Calculated properties

We ran binary-encounter-Bethe (BEB) theory on Hartree-Fock orbitals with an ωB97M-V threshold on gaseous Nb(SH)4 (name: tetrakis(sulfanyl)niobium) (remark: not checked against measurements; Hartree-Fock's electronic state may differ from DFT's) and found that its total electron-impact ionization cross section Q<sub>ion</sub>(50 eV) is 19.4 Å², its total electron-impact ionization cross section Q<sub>ion</sub>(70 eV) is 19.7 Å², its total electron-impact ionization cross section Q<sub>ion</sub>(100 eV) is 18.6 Å², its total electron-impact ionization cross section Q<sub>ion</sub>(200 eV) is 14.1 Å², its total electron-impact ionization cross section Q<sub>ion</sub>(500 eV) is 7.95 Å² and its total electron-impact ionization cross section Q<sub>ion</sub>(1000 eV) is 4.75 Å².
When gaseous Co(CO)2(NO) (name: dicarbonyl(nitrosyl)cobalt) is calculated with binary-encounter-Bethe (BEB) theory on Hartree-Fock orbitals with an ωB97M-V threshold (remark: not checked against measurements; its ionization threshold is unsure; Hartree-Fock's electronic state may differ from DFT's; spin-contaminated), the total electron-impact ionization cross section Q<sub>ion</sub>(50 eV) is 8.34 Å², the total electron-impact ionization cross section Q<sub>ion</sub>(70 eV) is 9.63 Å², the total electron-impact ionization cross section Q<sub>ion</sub>(100 eV) is 10.2 Å², the total electron-impact ionization cross section Q<sub>ion</sub>(200 eV) is 9.19 Å², the total electron-impact ionization cross section Q<sub>ion</sub>(500 eV) is 6.07 Å² and the total electron-impact ionization cross section Q<sub>ion</sub>(1000 eV) is 3.87 Å².
When gaseous ZnH (name: zinc monohydride) is calculated with binary-encounter-Bethe (BEB) theory on Hartree-Fock orbitals with an ωB97M-V threshold (remark: not checked against measurements), the total electron-impact ionization cross section Q<sub>ion</sub>(50 eV) is 3.86 Å², the total electron-impact ionization cross section Q<sub>ion</sub>(70 eV) is 3.88 Å², the total electron-impact ionization cross section Q<sub>ion</sub>(100 eV) is 3.69 Å², the total electron-impact ionization cross section Q<sub>ion</sub>(200 eV) is 3.03 Å², the total electron-impact ionization cross section Q<sub>ion</sub>(500 eV) is 2.00 Å² and the total electron-impact ionization cross section Q<sub>ion</sub>(1000 eV) is 1.31 Å².
When gaseous HfCl2(NEt2) (name: dichloro(diethylamido)hafnium) is calculated with binary-encounter-Bethe (BEB) theory on Hartree-Fock orbitals with an ωB97M-V threshold (remark: not checked against measurements; Hartree-Fock's electronic state may differ from DFT's), the total electron-impact ionization cross section Q<sub>ion</sub>(50 eV) is 21.4 Å², the total electron-impact ionization cross section Q<sub>ion</sub>(70 eV) is 22.7 Å², the total electron-impact ionization cross section Q<sub>ion</sub>(100 eV) is 22.0 Å², the total electron-impact ionization cross section Q<sub>ion</sub>(200 eV) is 17.4 Å², the total electron-impact ionization cross section Q<sub>ion</sub>(500 eV) is 10.1 Å² and the total electron-impact ionization cross section Q<sub>ion</sub>(1000 eV) is 6.12 Å².
We ran binary-encounter-Bethe (BEB) theory on Hartree-Fock orbitals with an ωB97M-V threshold on gaseous VCl (name: vanadium monochloride) (remark: not checked against measurements; its ionization threshold is unsure; Hartree-Fock's electronic state may differ from DFT's) and found that its total electron-impact ionization cross section Q<sub>ion</sub>(50 eV) is 7.32 Å², its total electron-impact ionization cross section Q<sub>ion</sub>(70 eV) is 7.41 Å², its total electron-impact ionization cross section Q<sub>ion</sub>(100 eV) is 7.04 Å², its total electron-impact ionization cross section Q<sub>ion</sub>(200 eV) is 5.50 Å², its total electron-impact ionization cross section Q<sub>ion</sub>(500 eV) is 3.24 Å² and its total electron-impact ionization cross section Q<sub>ion</sub>(1000 eV) is 1.98 Å².
We ran binary-encounter-Bethe (BEB) theory on Hartree-Fock orbitals with an ωB97M-V threshold on gaseous Mo(C2H4) (name: (ethylene)molybdenum) (remark: not checked against measurements; Hartree-Fock's electronic state may differ from DFT's) and found that its total electron-impact ionization cross section Q<sub>ion</sub>(50 eV) is 12.1 Å², its total electron-impact ionization cross section Q<sub>ion</sub>(70 eV) is 12.3 Å², its total electron-impact ionization cross section Q<sub>ion</sub>(100 eV) is 11.7 Å², its total electron-impact ionization cross section Q<sub>ion</sub>(200 eV) is 9.06 Å², its total electron-impact ionization cross section Q<sub>ion</sub>(500 eV) is 5.24 Å² and its total electron-impact ionization cross section Q<sub>ion</sub>(1000 eV) is 3.16 Å².
When gaseous TiCp2Cl (name: chlorobis(cyclopentadienyl)titanium) is calculated with binary-encounter-Bethe (BEB) theory on Hartree-Fock orbitals with an ωB97M-V threshold (remark: not checked against measurements; Hartree-Fock's electronic state may differ from DFT's), the total electron-impact ionization cross section Q<sub>ion</sub>(50 eV) is 26.6 Å², the total electron-impact ionization cross section Q<sub>ion</sub>(70 eV) is 28.0 Å², the total electron-impact ionization cross section Q<sub>ion</sub>(100 eV) is 27.2 Å², the total electron-impact ionization cross section Q<sub>ion</sub>(200 eV) is 21.5 Å², the total electron-impact ionization cross section Q<sub>ion</sub>(500 eV) is 12.6 Å² and the total electron-impact ionization cross section Q<sub>ion</sub>(1000 eV) is 7.65 Å².
We ran binary-encounter-Bethe (BEB) theory on Hartree-Fock orbitals with an ωB97M-V threshold on gaseous SiI(OMe)2 (name: iododimethoxosilicon) (remark: not checked against measurements) and found that its total electron-impact ionization cross section Q<sub>ion</sub>(50 eV) is 15.2 Å², its total electron-impact ionization cross section Q<sub>ion</sub>(70 eV) is 16.0 Å², its total electron-impact ionization cross section Q<sub>ion</sub>(100 eV) is 15.4 Å², its total electron-impact ionization cross section Q<sub>ion</sub>(200 eV) is 12.1 Å², its total electron-impact ionization cross section Q<sub>ion</sub>(500 eV) is 7.09 Å² and its total electron-impact ionization cross section Q<sub>ion</sub>(1000 eV) is 4.29 Å².
When gaseous Al(acac) (name: (acetylacetonato)aluminium) is calculated with binary-encounter-Bethe (BEB) theory on Hartree-Fock orbitals with an ωB97M-V threshold (remark: not checked against measurements), the total electron-impact ionization cross section Q<sub>ion</sub>(50 eV) is 15.5 Å², the total electron-impact ionization cross section Q<sub>ion</sub>(70 eV) is 16.4 Å², the total electron-impact ionization cross section Q<sub>ion</sub>(100 eV) is 16.0 Å², the total electron-impact ionization cross section Q<sub>ion</sub>(200 eV) is 12.8 Å², the total electron-impact ionization cross section Q<sub>ion</sub>(500 eV) is 7.61 Å² and the total electron-impact ionization cross section Q<sub>ion</sub>(1000 eV) is 4.63 Å².
When gaseous SiMe(NMe2)2 (name: bis(dimethylamido)(methyl)silicon) is calculated with binary-encounter-Bethe (BEB) theory on Hartree-Fock orbitals with an ωB97M-V threshold (remark: not checked against measurements), the total electron-impact ionization cross section Q<sub>ion</sub>(50 eV) is 20.5 Å², the total electron-impact ionization cross section Q<sub>ion</sub>(70 eV) is 21.6 Å², the total electron-impact ionization cross section Q<sub>ion</sub>(100 eV) is 21.0 Å², the total electron-impact ionization cross section Q<sub>ion</sub>(200 eV) is 16.6 Å², the total electron-impact ionization cross section Q<sub>ion</sub>(500 eV) is 9.66 Å² and the total electron-impact ionization cross section Q<sub>ion</sub>(1000 eV) is 5.83 Å².
We ran binary-encounter-Bethe (BEB) theory on Hartree-Fock orbitals with an ωB97M-V threshold on gaseous LaMe2 (name: dimethyllanthanum) (remark: not checked against measurements; Hartree-Fock's electronic state may differ from DFT's) and found that its total electron-impact ionization cross section Q<sub>ion</sub>(50 eV) is 13.6 Å², its total electron-impact ionization cross section Q<sub>ion</sub>(70 eV) is 13.5 Å², its total electron-impact ionization cross section Q<sub>ion</sub>(100 eV) is 12.6 Å², its total electron-impact ionization cross section Q<sub>ion</sub>(200 eV) is 9.41 Å², its total electron-impact ionization cross section Q<sub>ion</sub>(500 eV) is 5.29 Å² and its total electron-impact ionization cross section Q<sub>ion</sub>(1000 eV) is 3.16 Å².
When gaseous Zr(MeCp)2Me (name: methylbis(methylcyclopentadienyl)zirconium) is calculated with binary-encounter-Bethe (BEB) theory on Hartree-Fock orbitals with an ωB97M-V threshold (remark: not checked against measurements; Hartree-Fock's electronic state may differ from DFT's), the total electron-impact ionization cross section Q<sub>ion</sub>(50 eV) is 33.4 Å², the total electron-impact ionization cross section Q<sub>ion</sub>(70 eV) is 35.1 Å², the total electron-impact ionization cross section Q<sub>ion</sub>(100 eV) is 33.9 Å², the total electron-impact ionization cross section Q<sub>ion</sub>(200 eV) is 26.6 Å², the total electron-impact ionization cross section Q<sub>ion</sub>(500 eV) is 15.5 Å² and the total electron-impact ionization cross section Q<sub>ion</sub>(1000 eV) is 9.36 Å².
When gaseous SiMe2(OMe) (name: methoxodimethylsilicon) is calculated with binary-encounter-Bethe (BEB) theory on Hartree-Fock orbitals with an ωB97M-V threshold (remark: not checked against measurements), the total electron-impact ionization cross section Q<sub>ion</sub>(50 eV) is 12.5 Å², the total electron-impact ionization cross section Q<sub>ion</sub>(70 eV) is 13.3 Å², the total electron-impact ionization cross section Q<sub>ion</sub>(100 eV) is 12.9 Å², the total electron-impact ionization cross section Q<sub>ion</sub>(200 eV) is 10.2 Å², the total electron-impact ionization cross section Q<sub>ion</sub>(500 eV) is 5.99 Å² and the total electron-impact ionization cross section Q<sub>ion</sub>(1000 eV) is 3.63 Å².
When gaseous CaO (name: calcium monoxide) is calculated with binary-encounter-Bethe (BEB) theory on Hartree-Fock orbitals with an ωB97M-V threshold (remark: not checked against measurements), the total electron-impact ionization cross section Q<sub>ion</sub>(50 eV) is 8.28 Å², the total electron-impact ionization cross section Q<sub>ion</sub>(70 eV) is 8.16 Å², the total electron-impact ionization cross section Q<sub>ion</sub>(100 eV) is 7.57 Å², the total electron-impact ionization cross section Q<sub>ion</sub>(200 eV) is 5.71 Å², the total electron-impact ionization cross section Q<sub>ion</sub>(500 eV) is 3.24 Å² and the total electron-impact ionization cross section Q<sub>ion</sub>(1000 eV) is 1.93 Å².
When gaseous RhCp(CO)(NCMe) (name: (acetonitrile)(carbonyl)(cyclopentadienyl)rhodium) is calculated with binary-encounter-Bethe (BEB) theory on Hartree-Fock orbitals with an ωB97M-V threshold (remark: not checked against measurements; Hartree-Fock's electronic state may differ from DFT's), the total electron-impact ionization cross section Q<sub>ion</sub>(50 eV) is 24.1 Å², the total electron-impact ionization cross section Q<sub>ion</sub>(70 eV) is 25.7 Å², the total electron-impact ionization cross section Q<sub>ion</sub>(100 eV) is 25.3 Å², the total electron-impact ionization cross section Q<sub>ion</sub>(200 eV) is 20.6 Å², the total electron-impact ionization cross section Q<sub>ion</sub>(500 eV) is 12.3 Å² and the total electron-impact ionization cross section Q<sub>ion</sub>(1000 eV) is 7.53 Å².
We ran binary-encounter-Bethe (BEB) theory on Hartree-Fock orbitals with an ωB97M-V threshold on gaseous Ru(PhEt)(cod) (name: (1,5-cyclooctadiene)(ethylbenzene)ruthenium) (remark: not checked against measurements; Hartree-Fock's electronic state may differ from DFT's) and found that its total electron-impact ionization cross section Q<sub>ion</sub>(50 eV) is 41.5 Å², its total electron-impact ionization cross section Q<sub>ion</sub>(70 eV) is 43.9 Å², its total electron-impact ionization cross section Q<sub>ion</sub>(100 eV) is 42.7 Å², its total electron-impact ionization cross section Q<sub>ion</sub>(200 eV) is 33.9 Å², its total electron-impact ionization cross section Q<sub>ion</sub>(500 eV) is 19.9 Å² and its total electron-impact ionization cross section Q<sub>ion</sub>(1000 eV) is 12.1 Å².